* 1T-SnS₂-monolayer-supported In6 cluster: r2SCAN+rVV10 (remark: this method missed its lab check; reactions weren't searched for, so a lower one may exist) relative energy of the surface-bond-cleaving geometry versus the lowest-lying intact geometry -0.62 eV
* β-silicon nitride [P6₃/m, #176], Tc atom occupying a Si lattice site (Tc_Si), charge 0, spin 1/2, about Cs symmetry, nucleus: Si with 4 N at 1.72 to 1.73 Å, 5.32 Å from the atom with the most spin, mean of 2 alike: HSE06 hybrid DFT (remark: the isotropic part lacks core polarization) weakest principal silicon-29 hyperfine coupling -2.04 MHz, ²⁹Si principal hyperfine coupling constant (intermediate in magnitude) -2.07 MHz, silicon-29 hyperfine interaction along the principal axis of strongest coupling -2.90 MHz
* ruthenium (Ru) [P6₃/mmc, #194], Si_Ru-N_i pair, supercell of 96 sites, d_pair = 1.70 Å, no host neighbors in common, CN(N–Ru) = 4: RPBE on rescaled r2SCAN geometries (remark: not checked against measurements; the interaction reaches far, so further shells and periodic images may matter) Eb (positive if bound) 0.407 eV
* cleavage of the Y–O bond by HCl in water for the YF₂(H₂O)-OY(OH)₂(H₂O) cluster model of Y₂O₃, with 3 extra waters treated explicitly, 1 mol L⁻¹ preassembled etchant, metal first coordinates the incoming group: PBE0-D3(BJ)/SMD//B3LYP-D4 (remark: this method missed its lab check; the metal has fewer neighbors than in many solids, so may react far more easily than its film; the metal may hold too few waters; ωB97M-V's barriers on metals are below measured ones; forms with a further bridge, which can be much lower, were left out) Gibbs free energy barrier at 25 °C (largest rise from the reactants or any preceding minimum) 33.0 kJ mol⁻¹, log₁₀(k_TST/s⁻¹) per bond (25 °C, [preassociated etchant] = 1 M) 7.0